Simulation summary

an adsorbed silicon atom on the Si-terminated surface of (110)-oriented B20 RhSi (bulk-truncated surface, most stable termination) was studied in DFT-r2SCAN (remark: not checked against measurements), where its effective formation energy E_f,eff at T = 300 °C, referenced to the stoichiometric bulk equals 0.75 eV.
N substituting for S next to Nb substituting for Mo in 2H-MoS2 (P63/mmc) (2H polytype, at the measured lattice, charge 0, Cs symmetry, local vibrational mode: the highest of 4) was studied in DFT-r2SCAN, where its proportion of the vibrational mode's kinetic energy localised on the nitrogen of the defect equals 0.87, its mode KE fraction on one Mo at 1.99 Å from defect N (higher of 2 values) equals 0.04, its fraction of the mode's kinetic energy on a Mo atom 1.99 Å from the defect's N atom (smaller fraction of 2 such atoms) equals 0.04 and its inclination to the c axis of the motion of the nitrogen atom in the defect equals 13 °.
The reaction O-H* + Ru(EtCp)2 → O-Ru(EtCp)* + EtCpH (Ru(EtCp)2 = bis(ethylcyclopentadienyl)ruthenium) at a full inhibitor layer of (dimethylamino)trimethylsilane (bound by SiMe3(NMe2) + H* → SiC3H9* + C2H7N; 2.5 per nm²) on amorphous RuO2 film on Ru(0001) bearing 3.8 OH/nm² (model of the native oxide on Ru) (surface cell area 1.57 nm²) was studied in optB88-vdW//r2SCAN+rVV10 (remark: not checked against measurements; a lower path may exist; a surface atom is drawn up, over an unknown barrier; an unconfirmed saddle; its electronic state is in doubt; one patch of a glass that a learned potential made), where its apparent activation energy relative to the separated reactants equals 2.29 eV, its barrier height measured from the adsorbed state equals 3.23 eV and its change in transition-state energy due to the inhibitor (inhibited − uninhibited, most favorable site on each) equals 2.20 eV.
The etch step (*O)2SiF2 + H(g) → (*O)SiF2• + *OH (H• breaking the Si-O back bond, from the O side; once the site has reacted with 1 HF) on amorphous SiO2 with a surface OH density of 4.1 nm⁻² (initial bond lengths of one Si at the site: Si–F 1.57, 1.58 Å and Si–O 1.60, 1.61 Å, 1.61 Å bond cleaved, 1.45 nm² cell) was studied in r2SCAN+rVV10 (remark: one patch of a glass that a learned potential made; one site of one small amorphous model; the surface is metastable, as it has a lower form), where its vacuum-referenced highest occupied eigenvalue of the slab prior to the step equals -8.03 eV, its vacuum-referenced lowest unoccupied eigenvalue of the slab prior to the step equals -1.70 eV and its out-of-plane dipole change per cell at the transition state (relative to the surface before reaction, positive outwards) equals -0.18 e Å.